crystal; symmetry; case; theory; remark; result
Pb3Zn2Se5; R3m; -; r2SCAN+rVV10; -; min. optical phonon freq. at Γ (imag. as negative) 20.60 1/cm
InO8Sc3Sr2; No. 8; +1.5% biaxial strain in the (100) plane; SevenNet-0 (machine-learned potential); -; "strain energy Es 4.052 meV atom⁻¹; ⟨σ∥⟩ (tension positive) 3.247 GPa"
HfP2Sn3Zr4; No. 69; -; MACE-MPA-0 (machine-learned potential); without LO-TO splitting; highest phonon wavenumber at q = 0 (without LO–TO splitting) 462 1/cm
CuNb; No. 123; -; PBEsol; -; elastic-constant Debye temperature TD 356.1 K